We ran LAK on orthorhombic Ge2TiSiO8 [Pmmm] (remark: doubtful: it includes the strain energy of another functional's geometry) and found that its formation energy referenced to the Pmmm phases of GeSiO4 and GeTiO4 is 15.14 meV atom⁻¹.